When chromium in an interstitial position (Crᵢ) in ordered In₀.₇₅Al₀.₂₅As (space group P4̄3m) (an ordered alloy) is calculated with DFT-HSE06, the d_min(Cr–As), q = +2 is 2.56 Å and the d_min(Cr–As), q = +1 is 2.61 Å. When a chromium-for-gallium substitution (Cr_Ga) in AsGa is calculated with DD-RSH-CAM (remark: this charge state isn't settled), the d_min(Cr–As), q = +1 is 2.47 Å, the off-center displacement of Cr (charge state +1) is 0.14 Å, the d_min(Cr–As), q = 0 is 2.46 Å, the off-center displacement of Cr (charge state 0) is 0.05 Å, the d_min(Cr–As), q = -1 is 2.48 Å and the off-center displacement of Cr (charge state -1) is 0.02 Å.